DFT results

Task: estimate the rev-vdW-DF2 result for the Si2Cl6 adsorbate on the silicon-terminated (111) face of CoSi2 already covered by 16.1 additional silicon atoms per square nanometer (1.12 nm² cell).
Answer: adsorbate Cl–Si bond length 2.05 Å and d(Si–Si) in the adsorbate 2.37 Å